Computed values

formula; symmetry; case; method; remark; net magnetic moment μ [μB/atom]; observed
FePdNi; #107; -; DFT (r2SCAN); -; 1.37; -
CoPdAg₂In; #156; +0.8% (0001) biaxial strain; r2SCAN+rVV10; -; 0.42; -
CuSiSO₂; #26; at p = 4 GPa; HSE06+D3(BJ); doubtful: it relaxed to a cell whose proportions differ from the given one's by over 8%; 0.20; -
ordered Mn₃In₀.₅Ga₀.₅C; #225; uniaxial [001] strain of -2%; DFT (r2SCAN); -; 1.95; -
V2S3Se; Pm; -; DFT (LDA); -; 0.22; -
FeAu₂Sb; #139; -; hybrid DFT (HSE06); not the ground state; 0.89; -
magnetite (Fe₃O₄); #227; +3% [001] uniaxial strain, lateral dimensions fixed; DFT (r2SCAN); -; 2.00; unstrained Fe3O4 (magnetite, Fd-3m): saturation moment per atom = 0.586 μB (0 K)
WTiS3Te; P3m1; -; DFT (PBEsol); -; 0.00; -
PbFeO₃; #221; -; DFT (r2SCAN); -; 0.79; -
Mn₂As; #129; lattice parameters set to Mn₂Sb values; MS-B86bl; -; 2.59; -
Fe₅Ni; #123; uniaxial [001] strain of -1.5%; LDA+SOC; not the ground state; 2.07; -
MnCu2Ga; P4/mmm; -; r2SCAN+rVV10; not the ground state; 0.90; -